Simulation summary

r2SCAN meta-GGA gives CaTe₃O₈ [C2/c] a field gradient Vzz (Ca) of 1.77 ×10²¹ V/m², a field gradient's asymmetry (Ca) of 0.60, a quadrupole coupling size (Ca) of 1.74 MHz and a highest NQR line (Ca) of 0.359 MHz.